Crystal  Space group  Method  Result
AlF3  R3m  r2SCAN  energy above competing phases 245 meV/atom
RhInSb2  Immm, No. 71  r2SCAN+rVV10  net moment 0.0 μB/atom
InTiIrO5  Cc, No. 9  r2SCAN+U  energy of formation -2.0 eV/atom
La2CuTcO6  P21/c, No. 14  r2SCAN+U  volume 13 Å³/atom